When a thin film exposing the (11-20) face of ScBC (about 7 Å thick, with hafnium in place of the outermost scandium) is calculated with HSE06 (remark: doubtful: this k-mesh is coarse for a metal), the workfunction is 3.99 eV.
When the (100) surface plane of CoRuV$_2$Ge$_2$ [Pmn2$_1$, orthorhombic] (7.6 Å slab) is calculated with r²SCAN, the workfunction is 4.67 eV.